DFT results

Task: estimate the PBE+D3 result for a sheet of Pb3GeI8.
Answer: ionization energy 6.1 eV